DFT results

Compound; Space group; System; Functional; Remark; Result; lab value
rock-salt zinc oxide; Fm3̄m; -; PBE+D3; -; average ε_∞ 5.520; ZnO (wurtzite, P63mc): electronic permittivity 3.75
CuAl₃; Pm3̄m; -; PBE; -; average volume per atom 15.2 Å³/atom; -
In₂GaAlO₆; R3; +0.8% (0001) biaxial strain; PBE; doubtful; directionally averaged hole effective mass (harmonic mean) 2.027 m₀; -
Ru₂Al₉; P2₁/c; -; SevenNet-0 (machine-learned potential); -; lowest zone-centre optic mode frequency (negative when imaginary) 30.23 1/cm; -